AgInZn in F4̄3m, no. 216 | HSE06 (remark: without LO-TO splitting) | highest optical phonon frequency at Γ: 145 cm⁻¹
hcp Al in P63/mmc | LDA (remark: without LO-TO splitting) | highest optical phonon frequency at Γ: 318 cm⁻¹
GeN₂Sr in I4̄2d, no. 122 | r2SCAN | harmonic mean of the directional hole effective masses: 1.004 m_0 | polycrystalline shear modulus in the Voigt-Reuss-Hill approximation: 62.26 GPa | modulus of elasticity (Hill average): 159.4 GPa | elastic constant C11: 277.1 GPa | elastic constant C12: 73.07 GPa
NaGeAs in P3m1 | PBEsol (remark: doubtful) | ε(0): 18.6
AlIn₂N₄Sc in R3m, no. 160, +2% biaxial strain in the (0001) plane | PBEsol | energy relative to the unstrained structure: 11.89 meV atom⁻¹ | direction-averaged in-plane stress σip (positive for tension): 8.566 GPa
Lu₃MoO₆ in R3̄, no. 148 | PBEsol+DMFT | maximum long-time d-shell magnetic moment in the paramagnetic phase: 2.763 μ_B | largest instantaneous d-shell magnetic moment: 2.931 μ_B
awaruite (FeNi₃), +2.4% biaxial strain in the (001) plane | LDA | lowest zone-center optical phonon frequency (negative if imaginary): 178.7 cm⁻¹
indium vanadate in Cmcm, no. 63 | HSE06 | calculated band gap: 4.66 eV
CdSe₂Zn in P3m1, no. 156 | r2SCAN (remark: without LO-TO splitting) | highest optical phonon frequency at Γ: 233 cm⁻¹
SiZn₄ in I4̄2m, no. 121 | HSE06 | calculated band gap: 0.00 eV
H₃ISi in Pmn2₁, no. 31 | HSE06+D3 | lowest zone-center optical phonon frequency (negative if imaginary): 24.24 cm⁻¹
Se₄VZr in C2/m, no. 12 | rVV10 | magnetic moment: 0.18 μB per atom
luzonite (AsCu₃S₄) | r2SCAN | ΔEf: -0.31 eV per atom; vs expt.: AsCu3S4 (enargite, Pmn21): formation enthalpy -179 kJ/mol (298.15 K)
InO₂V in R3̄m, no. 166 | r2SCAN | magnetic moment: 0.46 μB per atom
BaGe₂Mg₄Si in P4/mmm, no. 123 | PBEsol+D3(BJ) | electronic density of states near the Fermi level (within about 0.2 eV): 0.206 states/eV per atom
Ag₂FeInO₄ in C2/m, no. 12 | PBEsol | D_calc: 7.003 g/cm^3 | average nearest-neighbor distance: 2.060 angstrom | cell parameter a: 5.512 angstrom | lattice constant b: 3.125 angstrom | c lattice constant: 12.40 angstrom | angle β between the conventional lattice vectors a and c: 90.10 °